Formula; Case; Functional; Shortest interfacial O-Cu bond, adsorbate O to substrate Cu [angstrom]
PO(OMe)3 adsorbed on bare Cu(111); coverage 1.14 per nm², intact; vdW-DF2; 2.26